DFT results

| Formula | Symmetry | System | Theory | Result | experiment |
|---|---|---|---|---|---|
| tetragonal Ti4TaMo3Al2 | P4mm, No. 99 | - | DFT (PBEsol) | lowest optical-branch frequency at the BZ center (negative for an imaginary mode) 45.74 cm^-1; phonon-limited in-plane resistivity ρ_ab at room temperature 27.87 μΩ-cm; phonon contribution to the c-axis resistivity at room temperature 148.2 μΩ-cm; electron-phonon coupling strength λ 0.590; electron mean free path at room temperature 3.507 nm | - |
| orthorhombic ZnGeN2 | - | (001) in-plane biaxial strain of +0.75% | HSE06+BSE | index of refraction n at a wavelength of 589 nm accounting for electron-hole attraction 2.461 | ZnGeN2 (Pna21): refractive index 2.34 (film, at 632.8 nm, in the basal plane, TM guided mode, assumed to be n_y) |